SiH2(NEt2)2 adsorbed on bare α-quartz SiO2(0001), closed by siloxane bridges, coverage 0.70 per nm², intact by rev-vdW-DF2//r2SCAN+rVV10 (remark: not checked against measurements) → adsorption energy (negative if bound) -0.51 eV